Relaxed structures from a DFT study of one impact of a neutral 50 eV Kr atom on Si0.5Ge0.5(100)-(2×1), with one Cl on each dimer atom; incident along the normal, on a line that passes 0.53 Å from Cl 2.0 Å above the top and 1.22 Å from Ge at the top

They can include metastable forms, forms that only their symmetry keeps from distorting, and reference structures, such as a clean host or a free molecule. Many lattices were held, and may come from another functional. Learned potentials proposed many of the starting structures, and made any amorphous part.

A slab after an impact (16 Cl, 56 Ge, 32 H and 56 Si atoms), relaxed in r2SCAN with the first 64 atoms held:
160
Lattice="11.0667 11.0667 0 -11.0667 11.0667 0 0 0 25.2" pbc="T T F"
H -0.812 1.961 2.027
H 0.814 3.579 2.035
H -3.577 4.716 2.039
H 1.926 4.693 2.019
H -1.945 6.337 2.039
H 3.593 6.367 2
H -6.345 7.495 2.027
H -0.819 7.492 2.04
H 4.722 7.495 2.027
H -4.719 9.117 2.04
H 0.82 9.111 2.042
H 6.348 9.117 2.04
H -9.136 10.231 2.012
H -3.603 10.232 2.009
H 1.931 10.231 2.012
H 7.464 10.232 2.009
H -7.471 11.91 2.008
H -1.937 11.904 2.006
H 3.596 11.91 2.008
H 9.13 11.904 2.006
H -6.362 12.985 2.013
H -0.812 13.028 2.027
H 4.704 12.985 2.013
H 0.814 14.645 2.035
H -4.697 14.669 2.013
H 6.37 14.669 2.013
H -3.577 15.783 2.039
H 1.926 15.76 2.019
H -1.945 17.403 2.039
H 3.593 17.434 2
H -0.819 18.559 2.04
H 0.82 20.177 2.042
Si 0 2.767 2.954
Si -2.767 5.533 2.954
Ge 2.767 5.533 2.954
Si -5.533 8.3 2.954
Si 0 8.3 2.954
Si 5.533 8.3 2.954
Ge -8.3 11.067 2.954
Ge -2.767 11.067 2.954
Ge 2.767 11.067 2.954
Ge 8.3 11.067 2.954
Ge -5.533 13.833 2.954
Si 0 13.833 2.954
Ge 5.533 13.833 2.954
Si -2.767 16.6 2.954
Ge 2.767 16.6 2.954
Si 0 19.367 2.954
Si 1.383 1.383 4.337
Ge -1.383 4.15 4.337
Si 4.15 4.15 4.337
Si -4.15 6.917 4.337
Si 1.383 6.917 4.337
Si 6.917 6.917 4.337
Ge -6.917 9.683 4.337
Ge -1.383 9.683 4.337
Ge 4.15 9.683 4.337
Ge 9.683 9.683 4.337
Ge -4.15 12.45 4.337
Si 1.383 12.45 4.337
Ge 6.917 12.45 4.337
Ge -1.383 15.217 4.337
Si 4.15 15.217 4.337
Si 1.383 17.983 4.337
Si -4.082 15.254 4.711
Si 2.73 13.875 5.649
Si 2.734 2.797 5.7
Ge -5.534 5.536 5.718
Si 0.045 5.512 5.691
Si -2.815 8.3 5.674
Ge 2.723 8.313 5.732
Si 8.262 8.297 5.704
Si -5.539 11.048 5.732
Si 5.547 11.054 5.702
Si 0.048 16.598 5.713
Ge 2.755 19.347 5.743
Ge 0.001 0.044 5.764
Ge -2.74 2.745 5.782
Ge 5.382 5.677 5.818
Ge 0.001 11.111 5.762
Ge -2.617 13.679 5.896
Ge -1.403 6.9 6.971
Ge -6.931 12.461 7.042
Ge 4.114 12.453 6.967
Ge -1.42 17.95 7.022
Si 1.355 4.137 7.128
Si -4.131 4.168 7.056
Si -9.67 9.701 7.058
Ge -4.158 9.667 7.143
Si 1.389 9.716 7.075
Si 1.366 15.177 7.087
Si -1.359 1.401 7.22
Ge -6.909 6.918 7.218
Ge 6.896 9.681 7.157
Ge -4.142 15.239 7.264
Ge 4.027 7.047 7.359
Si -1.254 12.359 7.386
Si -2.789 5.551 8.36
Ge -0.015 8.313 8.363
Si -8.305 11.05 8.377
Si 2.772 11.071 8.366
Ge 5.534 13.84 8.352
Ge -0.003 19.378 8.362
Si -2.668 16.579 8.531
Si 0.027 2.764 8.568
Si -5.546 8.324 8.617
Ge 8.338 11.056 8.626
Ge -5.468 13.694 8.568
Si 0.028 13.944 8.591
Ge 2.701 16.559 8.571
Ge 2.687 5.47 8.661
Si 5.546 8.361 8.681
Ge -2.867 11.089 8.679
Si -4.106 6.863 9.821
Si -1.35 9.639 9.82
Si -9.631 12.365 9.823
Si 1.425 12.418 9.75
Si -4.084 17.941 9.849
Ge -1.421 4.243 9.851
Si -6.968 9.782 9.854
Si 4.067 9.798 9.887
Ge 6.824 12.486 9.922
Ge 4.203 15.169 9.905
Ge 1.257 17.996 9.933
Si -1.292 20.679 9.893
Ge 1.277 7.002 9.981
Ge -6.851 15.146 9.96
Ge -1.591 15.038 10.074
Ge -3.973 12.651 10.272
Si 0.368 10.718 10.964
Ge -3.324 3.341 11.106
Si -5.049 5.109 11.08
Ge -2.275 7.806 11.068
Ge -8.829 8.856 11.072
Ge 2.133 9.007 11.112
Si -10.588 10.602 11.061
Si -5.978 11.521 11.098
Si 5.006 11.539 11.129
Ge -7.784 13.211 11.13
Ge 3.254 13.259 11.085
Si -0.567 16.986 11.096
Ge -2.22 18.819 11.095
Si -0.554 6.051 11.155
Si -5.401 16.562 11.222
Cl 4.487 6.71 12.376
Cl -4.234 15.47 12.507
Cl -0.229 11.352 12.823
Cl -0.037 0.063 12.977
Cl -5.533 5.641 12.999
Cl 5.481 11.013 13.049
Cl -0.114 5.547 13.09
Cl 8.259 8.288 13.116
Cl -8.36 8.381 13.134
Cl -2.832 8.361 13.088
Cl -5.693 10.95 13.061
Cl -8.365 13.761 13.148
Cl 2.692 13.761 13.116
Cl -0.057 16.637 13.063
Cl -2.835 2.86 13.162
Cl 2.339 8.85 13.272
